a free-standing (101) film of 6 cation layers cut from anatase (I41/amd) TiO2, 2×1 cell, bare, doped with 1 Mg for Ti and 1 O vacancy per 39 Å² cell, dopants in the middle layers | one-shot HSE06 on r2SCAN+rVV10 orbitals and geometries (remark: not checked against measurements) | solution energy (taking up rock-salt MgO and giving off rutile TiO2) 1.316 eV per Mg
polar o-phase (Pca21) Hf$_{0.5}$Zr$_{0.5}$O$_2$ (100) film with 6 layers of metal ions and vacuum on both sides, polar along c, Hf and Zr alternating plane by plane, 1×2 supercell, clean, 1 Mg replacing Hf and 1 missing O per 51 Å² cell, dopants placed in the subsurface cation layer of the face that had the lower vacuum level prior to doping | r2SCAN+rVV10 (remark: not checked against measurements) | E$_{sol}$, Mg from rock-salt MgO, monoclinic HfO$_2$ given off 0.992 eV per Mg | change with doping in E$_{vac}$(high) − E$_{vac}$(low), with high and low denoting the faces as ranked before doping -0.25 eV
free-standing (100) nanosheet of β-Ga$_2$O$_3$ (C2/m) containing 6 layers of cations, indexed on a 12.2 × 3.0 × 5.8 Å cell, 2×1 cell, bare, doped with 1 Mg for Ga and 1 interstitial H per 35 Å² cell, dopants in the middle layers | r2SCAN on r2SCAN+rVV10 geometries (remark: not checked against measurements) | solution energy (taking up rock-salt MgO and H2O and giving off β-Ga2O3) -0.092 eV per Mg | absolute difference in vacuum-level step between the doped and undoped films 0.17 eV